First-principles data

r2SCAN gives Y2Sc2InN5 in C2/m a calculated density of 5.780 g/cm^3, an average nearest-neighbor distance of 2.295 Å, a cell length a of 5.760 Å, a b-axis lattice constant of 16.69 Å, a c of 5.755 Å and an angle between the a and c axes of the conventional cell of 109.9 deg.
rVV10 predicts that CFN in I4mm has a lowest Γ-point phonon frequency excluding acoustic modes (imaginary reported as negative) of 135.6 cm⁻¹.
PBEsol predicts that Mn2Fe3Al4 in P-3m1 has a cell volume per atom of 11.8 Å^3/atom.
r²SCAN+SOC predicts that IrCo4 in I4/m has a net magnetic moment μ of 1.64 μ_B/atom.
vdW-DF-cx gives SrLi2Y3S6 in C2/m a density of electronic states g(E) within roughly 0.4 eV on either side of the Fermi level of 0.225 states/eV per atom.
HSE06 gives Y2Mn2Ga2B in C2/m (ε_biax = +1% in the (100) plane) a cell volume per atom of 16.9 Å^3/atom.
r2SCAN predicts that scheelite neodymium orthoniobate has a theoretical band gap of 2.10 eV.
MACE-MPA-0 (machine-learned potential) predicts that tetragonal SRO327 (ε_biax = -1% in the (110) plane) has a strain-induced change in total energy of 1.802 meV per atom and an avg. in-plane stress (+ = tension) of -2.162 GPa.
EAM (force field) gives Ti3Co2Al3 in P-62m (remark: doubtful: it relaxed to a cell whose proportions differ from the given one's by over 8%) a C44 of 39.53 GPa, a ν (Hill average) of 0.349, a polycrystalline longitudinal elastic wave velocity v_l of 5.300 km s⁻¹, a shear sound speed (polycrystalline) of 2.550 km s⁻¹ and a θ_D from elastic constants of 336.6 K.
HSE06 gives HfNi3Si4 in Pm (-4.5% biaxial strain in the (010) plane) a density of electronic states g(E) within roughly 0.2 eV on either side of the Fermi level of 0.314 states/eV per atom.
optB88-vdW predicts that Au2SnSb in P4/mmm has a C13 of 34.31 GPa, a C33 of 158.0 GPa, a C44 of 0.67 GPa and a ν (Hill average) of 0.416.
rev-vdW-DF2 predicts that FeCl2F6 in R-3 has a cell volume per atom of 14.9 Å^3/atom.
PBEsol predicts that BaSn5 in P6/mmm (remark: without LO-TO splitting) has a top zone-centre optical mode of 131 cm⁻¹.
LDA gives A15 Ti3Sb a density of electronic states g(E) within roughly 0.2 eV on either side of the Fermi level of 1.702 states/eV per atom.
HSE06+D3 predicts that Ga7AlTeSe7 in P3m1 (at a pressure of 4 GPa) has a cell volume per atom of 23.0 Å^3/atom.
MACE-MPA-0 (machine-learned potential) predicts that Ge7S5Se2 in C2/m has a formation energy of -0.20 eV/atom.